Calculated properties

formula; space group; case; method; remark; N(EF) [states/(eV atom)]
WC; P-6m2; free-standing 1.19 nm diameter [10-10] nanowire, 54 atoms per repeat, as W27C27; RPBE on rescaled r2SCAN geometries; -; 0.420
Ta; Im-3m; free-standing 1.52 nm diameter [100] nanowire, 33 atoms per repeat; DFT-r2SCAN; a slightly lower magnetic state may exist; 1.17